Calculated properties

compound, space group, system, theory, remark, result
amorphous oxide of In and Zn in the atomic ratio 1:2, -, "O atom (bonded to 1 In and 3 Zn; 3.07 Å from the defect) at an O vacancy (charge +2; the missing O was bonded to 2 In and 2 Zn; nearest metals In at 2.4 Å, Zn at 2.5 Å, Zn at 2.7 Å, In at 2.8 Å and Zn at 2.9 Å)", LAK on r2SCAN geometries, such values missed their lab check; a learned potential made the glass; includes a lasting rearrangement of the glass, ¹⁷O quadrupole coupling C_Q (eQV_zz/h) -1.39 MHz
"amorphous multicomponent oxide with In, Ga and Zn cations in a mole ratio of 1:3:6", -, "O atom (neighbours Zn at 1.89 Å (which has 3 O), Zn at 1.99 Å (5 O), Zn at 2.00 Å (4 O), In at 2.23 Å (5 O)), defect-free, melt-quenched sample 5, broadened by 1 eV, energy scale aligned to the experimental peak of ZnO", r2SCAN with a full core hole, such values missed their lab check; a learned potential made the glass, oxygen K-edge XAS onset (0.25 Mb cross-section threshold) 531.90 eV; O K-edge XAS centroid (528–548 eV) 538.49 eV; oxygen K-edge absorption peak energy (1st of 3 peaks) 533.0 eV; O K-edge XAS peak position (peak 2 of 3) 535.5 eV; hν at O K-edge XAS peak 3 of 3 538.7 eV
amorphous In2O3, -, "O atom (bonded to 4 In; 3.15 Å from the defect) at interstitial H (charge -1; as a hydroxyl; nearest metals In at 2.4 Å, In at 2.6 Å, In at 2.6 Å, In at 2.9 Å and In at 2.9 Å)", r2SCAN, "such values missed their lab check; a learned potential made the glass; it may ionize in a larger cell; metals trap two of the electrons, and in HSE06 such forms are almost never as stable as charge +1; includes a lasting rearrangement of the glass", ¹⁷O quadrupole coupling C_Q (eQV_zz/h) -2.43 MHz; EFG asymmetry parameter η 0.53
monoclinic HfO2, -, "Ta substitutional on Hf adjacent to a Ca substitutional on Hf (TaHf–CaHf), charge 0, spin 1/2, about C1 symmetry, nucleus: O with 2 Hf at 2.04 to 2.11 Å, 1 O at 2.12 Å and 1 Ca at 2.35 Å, with the most spin", r2SCAN on HSE06 geometries, this charge is never the stable one; in a test radical the isotropic part was over 25% off the all-electron value, a_iso(¹⁷O) -78.6 MHz; ¹⁷O anisotropic hfi parameter (A∥ − a)/2 -90.5 MHz
gaseous SnMe(NMe2), -, name: (dimethylamido)(methyl)tin, G0W0@ωB97X-D3(BJ)//ωB97X-D3(BJ), not checked against measurements, "E_B of occupied level 2 (numbered from the HOMO, degenerate levels grouped) 8.4 eV; E_B of occupied level 3 (numbered from the HOMO, degenerate levels grouped) 10.7 eV; E_B of occupied level 4 (numbered from the HOMO, degenerate levels grouped) 12.9 eV; E_B of occupied level 5 (numbered from the HOMO, degenerate levels grouped) 13.6 eV; E_B of occupied level 6 (numbered from the HOMO, degenerate levels grouped) 13.9 eV; E_B of occupied level 7 (numbered from the HOMO, degenerate levels grouped) 15.0 eV"
adsorbate-free wurtzite-structure ZnO(10-10), -, "ordered monolayer of the phosphonic acid C6H6F9O3P (R-PO(OH)2 → RPO3H* + H*, R = 1H,1H,2H,2H-perfluorohexyl, H* on a surface anion), 1-molecule cell, 1.99 molecules/nm²", r2SCAN+rVV10 on rev-vdW-DF2 geometries, this kind of calculation missed its lab check; such changes were mostly too negative, WF shift vs. uncoated substrate (flat-band vacuum-level step) -0.12 eV
amorphous InGaZnO4 (cooled at 3 K/ps), -, "Ga atom (bonded to 4 O; 3.78 Å from the defect) at an O vacancy (charge 0; the missing O was bonded to 2 In and 1 Ga; nearest metals In at 1.4 Å, In at 2.3 Å, Ga at 2.4 Å, In at 3.1 Å and Zn at 3.2 Å)", HSE06 on r2SCAN geometries, such values missed their lab check; a learned potential made the glass, ⁷¹Ga quadrupolar coupling constant C_Q 19.9 MHz
the reaction 1/2 [ScBr3]2(g) + 5/4 Si2H6(g) → ScSi(s) + 3/2 SiBr2(g) + 15/4 H2(g), -, -, CCSD(T) with measured sublimation enthalpies and rev-vdW-DF2's formation energy of the solid, -, ΔH_298K for the reaction 3.22 eV
pristine Rh(111), -, "ordered monolayer of the phosphonic acid C18H39O3P (R-PO(OH)2 → RPO3H* + ½ H2, R = octadecyl), 1-molecule cell, 4.02 molecules/nm²", optB88-vdW on rev-vdW-DF2 geometries, not checked against measurements; noisy by about 0.05 eV, φ (uncoated substrate) 5.46 eV
ZrSiO4, "I41/amd, #141", "O-vacancy-assisted migration of O-site C, path: the lowest for long-range travel, charge -2", PBEsol, not checked against measurements, migration energy barrier 3.37 eV; activation volume for migration (positive when the barrier increases with pressure) -11.3 Å^3; slope of migration energy vs. tensile biaxial strain in the (001) plane 366 meV/%; strain derivative of the migration barrier for uniaxial stress along [100] (tensile strain positive) 173 meV/%
Au_6 cluster on monolayer MoTe2, -, before reaction with the surface, r2SCAN+rVV10, this method missed its lab check; the flat form isn't level, "heaped or upright form energy, taken relative to the flat-lying form 0.08 eV"
O vacancy near the interface of HfO2/SiO2 on Si(001) (model 2), -, "depth 3.1 Å into a-HfO2 from the second SiO2–HfO2 interface (interface 3), bonded to 3 Hf", TASK, one site in one model; not converged with the cell's size; the same calculation in HSE06 missed its lab check, +1/0 CTL with respect to the VBM of Si 0.92 eV
pristine Al(111), -, "ordered monolayer of the phosphonic acid C10H6F17O3P (R-PO(OH)2 → RPO3H* + ½ H2, R = 1H,1H,2H,2H-perfluorodecyl), 1-molecule cell, 2.9 molecules/nm²", rev-vdW-DF2, this kind of calculation missed its lab check; such tilts were far too large, chain tilt θ_t away from the perpendicular to the surface 48 °
product complex of the gas-phase ligand exchange Nb(N(CH3)2)5 + AlH(CH3)2 → NbH(N(CH3)2)4 + Al(N(CH3)2)(CH3)2, -, multiplicity: singlet, ωB97X-D3(BJ), -, distance between the Nb and N atoms whose bond is broken in the reaction 2.36 Å; Nb-N Mayer bond order (bond broken by the reaction) 0.43; distance between the Al and H atoms whose bond is broken in the reaction 2.47 Å; Al-H Mayer bond order (bond broken by the reaction) 0.00; Nb-H bond distance (bond that forms during the reaction) 1.72 Å; MBO of the Nb–H bond that forms in the reaction 0.85
Si–O bond cleavage in the aluminum silicate cluster model SiF3–OAl(OH)2(H2O) by F⁻ in aqueous solution, -, "3 additional explicit H₂O, etchant at 1 mol L⁻¹, associative reaction path", PBE0-D3(BJ)/SMD//B3LYP-D4, "this method missed its lab check; the metal has fewer neighbors than in many solids, so may react far more easily than its film; the metal may hold too few waters; forms with a further bridge, which can be much lower, were left out", ΔG‡ at 25 °C (maximum rise in G from the reactants or any prior minimum) 32.4 kJ mol⁻¹; log10 of the per-bond transition state theory rate in s⁻¹ at 25 °C in 1 M etchant 7.1
zinc selenide ZnSe, -, "Sb substitutional on Zn (SbZn), q = +1", r2SCAN, -, Sb self-force constant (same in all directions) 7.6 eV/Å²
amorphous In-Zn oxide (In:Zn = 2:1), -, "In atom (neighbours O at 2.06, 2.13, 2.20 and 2.21 Å; H at 1.77 Å; nearest metal Zn at 3.24 Å; 1.77 Å from the defect) at an O vacancy holding two H (charge +2; as one H on metal and a hydroxyl; the missing O was bonded to 4 In; nearest metals In at 2.1 Å, In at 2.3 Å, In at 2.3 Å, In at 2.7 Å and Zn at 3.7 Å)", HSE06 on r2SCAN geometries, "such values missed their lab check, which had only other elements; a learned potential made the glass", nuclear quadrupole interaction constant C_Q(¹¹⁵In) -251 MHz; EFG asymmetry parameter η 0.17
pristine Ag(111), -, "ordered monolayer of the carboxylic acid C11H5F17O2 (R-COOH → RCOO* + ½ H2, R = 1H,1H,2H,2H-perfluorodecyl), 1-molecule cell, 3.47 molecules/nm²", rev-vdW-DF2, -, n(gauche) for the tail bonds 0 per cell; mean number of adsorbate–substrate bonds 3 per molecule; mean bond length between adsorbate O and surface Ag 2.37 Å
"amorphous multicomponent oxide with In, Ga and Zn cations in a mole ratio of 1:3:2", -, "Zn atom (bonded to 4 O; 2.78 Å from the defect) at interstitial H (charge +1; as a hydroxyl; nearest metals Zn at 2.3 Å, Ga at 2.3 Å, Zn at 2.8 Å, Ga at 2.9 Å and Ga at 3.0 Å)", LAK on r2SCAN geometries, such values missed their lab check; a learned potential made the glass; includes a lasting rearrangement of the glass, C_Q(⁶⁷Zn) 33.0 MHz
near-interface N-Ga3 dangling bond for Al2SiO5 on GaN(0001), -, "1.0 Å into the GaN from interface 2, the N face, (000-1), of GaN against Al2SiO5, total charge 0, reaction: N-H + H′2 → N-H′ + HH′", HSE06, one path at one site in one model; not checked against measurements, E_TS − E_IS 2.18 eV; reverse activation energy 2.18 eV; total-energy change from initial to final state 0.00 eV
ZrO2 in the tetragonal P42/nmc phase with 3.12% silicon and 3.12% cerium substitution on the cation sublattice, -, "fully relaxed, single Zr30SiCeO64 SQS", r2SCAN+rVV10, this method missed its lab check, energy relative to the polar orthorhombic Pca2_1 phase -29.8 meV per formula unit
added sulfur atom in amorphous TaN, -, "neglecting quantum-mechanical tunneling, mean for the set of cells", RPBE + harmonic transition-state theory on rescaled r2SCAN geometries and vibrations, "not checked against measurements; the glass itself settled at a site, which makes this unsure; the glass itself settled at a saddle, which makes this unsure; a most stable site has a host atom moved to another place, and a lower one may have been missed; one hop may have a higher saddle; leaves out a cell with no converged saddle; for H in metallic glasses such barriers are mostly above the measured ones; a learned potential made the glass; may be off by several orders of magnitude", log10 of the diffusion coefficient in m²/s at 25 °C -84.3; log10 of the diffusion coefficient in m²/s at 100 °C -68.8; log10 of the diffusion coefficient in m²/s at 400 °C -41.2
THF-ligated WF6 losing atomic F in the gas phase to form WF5(thf), -, thf: tetrahydrofuran, r2SCAN-D4//ωB97X-D3(BJ), not checked against measurements, bond dissociation energy (BDE) at 0 K 4.17 eV
hexagonal CdS, -, Rh substitutional on Cd (RhCd), DD-RSH-CAM, -, 300 K emission peak width (FWHM) for capture of a CBM electron by the +1 charge state 0.42 eV